Simulation summary

| Formula | Symmetry | Method | Result |
|---|---|---|---|
| tetragonal Sr2Pd4SnAs3 | No. 115 | r2SCAN | reflectance at 450 nm 22 %; reflectance at 550 nm 54 %; reflectance at 633 nm 61 %; reflectance at 650 nm 62 % |
| orthorhombic Nb2VSi6 | No. 21 | r2SCAN | second-order elastic constant C44 139 GPa; second-order elastic constant C55 146 GPa; second-order elastic constant C66 158 GPa |
| Sc2TiNiCu2Al3 | Amm2 | r2SCAN | theoretical E_gap 0.00 eV |
| rhombohedral Ti2InS | No. 160 | r2SCAN | partial DOS of Ti 3d states at EF per eV and Ti atom 1.44; partial DOS of In 5s states at EF per eV and In atom 0.010; partial DOS of In 5p states at EF per eV and In atom 0.18; partial DOS of S 3p states at EF per eV and S atom 0.028 |
| tetragonal Mg5Ge3 | No. 140 | r2SCAN | product of resistivity and electron mean free path along the least favourable axis 40.0 ×10⁻¹⁶ Ω m² |
| monoclinic Hf6CO | No. 12 | r2SCAN | atomic volume 17.7 A^3/atom |
| triclinic C17H14FeO3 | No. 2 | r2SCAN+rVV10 | iron electric field gradient (Vzz) -8.00 ×10²¹ V/m²; η of the EFG at Fe 0.38 |
| monoclinic RbCe(CO3)2 | No. 15 | r2SCAN+U shifted to the HSE06 gap | refractive index extrapolated to infinite wavelength 1.61; electronic contribution to the dielectric constant 2.59; refractive index n (λ = 589 nm) 1.62; birefringence Δn at long wavelengths 0.104; birefringence at 589 nm 0.108; Vd 67 |
| rhombohedral Sc4NiPd2 | No. 166 | r2SCAN | DOS at the Fermi level 0.70 per eV per atom |
| ZrI4 | C2/c | HSE06 | theoretical Eg (direct) 2.56 eV; theoretical fundamental gap including spin–orbit effects 2.26 eV; theoretical smallest direct gap including spin–orbit coupling (SOC) 2.26 eV |
| sulvanite-type Cu3NbTe4 | - | HSE06 | theoretical Eg (direct) 2.01 eV; theoretical fundamental gap including spin–orbit effects 1.40 eV; theoretical smallest direct gap including spin–orbit coupling (SOC) 2.00 eV |
| monoclinic HfZrNiP | No. 11 | r2SCAN | CIE 1976 lightness 71; a* coordinate in CIELAB color space 4; CIELAB yellow-blue coordinate b* 1; C* 4 |